Simulation summary

1. Fd-3m MgAl2O4(111) on Pmc21 ScAlN2(100) [wurtzite (11-20)]: r2SCAN+rVV10 work of separation per unit area 2.79 J m-2, d_min (film–substrate) 1.76 Å, interface dipole -1.60 eV
2. I4/mcm Ta2B (001) deposited on Pnma Sb2Se3 (100): r2SCAN+rVV10 (remark: this method failed a lab check: work of separation) work of separation per unit area 2.47 J m-2
3. Fm-3m PbTe (100) deposited on Pnma GeSe (100): r2SCAN+rVV10 work of separation per unit area 0.429 J m-2, d_min (film–substrate) 3.25 Å, interface dipole -0.297 eV
4. I4/mmm Y2BiO2(103) on Fm-3m CoSi2(110): r2SCAN+rVV10 work of separation per unit area 1.65 J m-2, d_min (film–substrate) 1.72 Å, work function of Y2BiO2 minus that of CoSi2 -1.44 eV
5. Im-3m Li (110) deposited on P-62m Pd2Si (10-10), coincidence cell 3: r2SCAN+rVV10 work of separation per unit area 2.37 J m-2, d_min (film–substrate) 2.52 Å, work function of Li minus that of Pd2Si -1.42 eV
6. Fm-3m K2PdCl6 (100) deposited on Fm-3m LaP (100): r2SCAN+rVV10 work of separation per unit area 0.433 J m-2, d_min (film–substrate) 2.42 Å, interface dipole 0.809 eV
7. P6_3mc CdSe (10-10) deposited on R-3c Al2O3 (0001): r2SCAN+rVV10 work of separation per unit area 0.925 J m-2, d_min (film–substrate) 2.31 Å, interface dipole 1.80 eV
8. R-3m NaRhO2(0001) on P63mc ZnO(10-10): r2SCAN+rVV10 work of separation per unit area 1.16 J m-2, d_min (film–substrate) 2.39 Å, interface dipole -2.64 eV
9. Fm-3m Rb2O (100) deposited on Fd-3m Si (100), coincidence cell 4: r2SCAN+rVV10 work of separation per unit area 0.619 J m-2, d_min (film–substrate) 3.43 Å, interface dipole -3.12 eV
10. P6_3/mmc WS2 (0001) deposited on Pnnm FeSe2 (001): r2SCAN+rVV10 work of separation per unit area 0.327 J m-2, d_min (film–substrate) 3.26 Å, interface dipole 0.0366 eV
11. P6_3/mmc Ti2AlN (0001) deposited on Pbcn FeAl3Si2 (001): r2SCAN+rVV10 work of separation per unit area 4.08 J m-2, d_min (film–substrate) 2.53 Å, work function of Ti2AlN minus that of FeAl3Si2 0.229 eV
12. P2_1/c Pt5Se4 (001) deposited on Immm V3B4 (001): r2SCAN+rVV10 work of separation per unit area 2.83 J m-2, d_min (film–substrate) 2.37 Å, work function of Pt5Se4 minus that of V3B4 1.24 eV
13. I-42d CuGaS2 (110) deposited on P2_1/m HfS3 (001): r2SCAN+rVV10 work of separation per unit area 0.251 J m-2, d_min (film–substrate) 2.35 Å, interface dipole 0.525 eV
14. P63/mmc TlInS2(0001) on P4mm BaTiO3(100): r2SCAN+rVV10 work of separation per unit area 0.289 J m-2, d_min (film–substrate) 2.91 Å, interface dipole -0.0672 eV
15. Cmc2_1 MoP2 (111) deposited on Fm-3m Cu (111), coincidence cell 2: r2SCAN+rVV10 work of separation per unit area 2.74 J m-2, d_min (film–substrate) 2.26 Å, work function of MoP2 minus that of Cu -0.156 eV
16. Cmc2_1 Ge2ON2 (100) deposited on R-3 CaPdF6 (01-12): r2SCAN+rVV10 work of separation per unit area 1.70 J m-2, d_min (film–substrate) 1.85 Å, interface dipole 2.15 eV
17. P6_3/mmc MnBi (10-11) deposited on Im-3m W (100): r2SCAN+rVV10 work of separation per unit area 3.71 J m-2, d_min (film–substrate) 2.78 Å, work function of MnBi minus that of W -0.00737 eV
18. P21/c La2SiO5(100) on P21/c TaON(100): r2SCAN+rVV10 work of separation per unit area 1.11 J m-2, d_min (film–substrate) 1.99 Å, interface dipole -1.66 eV
19. P4/nmm SrHCl (001) deposited on P6_3/mmc Na3P (0001): r2SCAN+rVV10 work of separation per unit area 0.285 J m-2, d_min (film–substrate) 2.67 Å, interface dipole 0.471 eV
20. Fm-3m LaMg3 (111) deposited on Pbcn W2C (010): r2SCAN+rVV10 work of separation per unit area 3.93 J m-2, d_min (film–substrate) 2.24 Å
21. Fm-3m Co2MnGa (110) deposited on Im-3m W (110): r2SCAN+rVV10 work of separation per unit area 5.29 J m-2, d_min (film–substrate) 2.48 Å, work function of Co2MnGa minus that of W -0.0994 eV
22. Fm-3m Mg2Ge (111) deposited on R-3m YOF (01-12), coincidence cell 2: r2SCAN+rVV10 work of separation per unit area 0.725 J m-2, d_min (film–substrate) 1.99 Å, interface dipole 0.739 eV
23. P6/mmm TaB2(0001) on P6/mmm Li3N(10-10): r2SCAN+rVV10 (remark: this method failed a lab check: work of separation) work of separation per unit area 2.22 J m-2
24. Fm-3m Cu (111) deposited on F-43m BAs (111)B: r2SCAN+rVV10 (remark: this method failed a lab check: work of separation) work of separation per unit area 2.04 J m-2
25. Pm-3m LaAlO3 (110) deposited on Pmc2_1 AlGaN2 (100) [wurtzite (11-20)], coincidence cell 2: r2SCAN+rVV10 work of separation per unit area 2.18 J m-2, d_min (film–substrate) 1.78 Å, interface dipole -0.664 eV
26. F-43m CdTe (110) deposited on R-3m KErTe2 (10-14): r2SCAN+rVV10 work of separation per unit area 0.409 J m-2, d_min (film–substrate) 2.90 Å, interface dipole 0.483 eV
27. P-421m AgYTe2(101) on F-43m InP(111)B, fit 2: r2SCAN+rVV10 work of separation per unit area 0.946 J m-2, d_min (film–substrate) 2.49 Å, interface dipole -0.771 eV
28. P-3m1 Sb2Te (0001) deposited on Im-3m W (110), coincidence cell 4: r2SCAN+rVV10 work of separation per unit area 1.83 J m-2, d_min (film–substrate) 2.68 Å, work function of Sb2Te minus that of W -0.596 eV
29. I4/mmm Bi2O2Se (103) deposited on C2/c SnNb2O6 (11-1): r2SCAN+rVV10 work of separation per unit area 0.912 J m-2, d_min (film–substrate) 2.05 Å, interface dipole -0.834 eV
30. F-43m GaAs (100) deposited on F-43m BN (100): r2SCAN+rVV10 work of separation per unit area 2.17 J m-2, d_min (film–substrate) 1.89 Å, interface dipole -1.28 eV
31. Fm-3m LaBi(100) on P6/mmm NbB2(10-11): r2SCAN+rVV10 work of separation per unit area 1.47 J m-2, d_min (film–substrate) 2.65 Å, work function of LaBi minus that of NbB2 -0.686 eV
32. Pm-3m MgAu(110) on Im-3m Nb(110): r2SCAN+rVV10 work of separation per unit area 3.24 J m-2, d_min (film–substrate) 2.82 Å, work function of MgAu minus that of Nb -0.522 eV